DFT results

crystal	functional	shortest bond from adsorbate Ta to surface Ta [Å]	shortest bond from adsorbate Ta to surface Al [Å]	shortest bond from adsorbate Br to surface Al [Å]	longest Ta-Br bond length within the adsorbate [Å]
TaBr₅ on Al-terminated Al₃Ta(110)	rev-vdW-DF2	3.04	3.17	2.46	2.68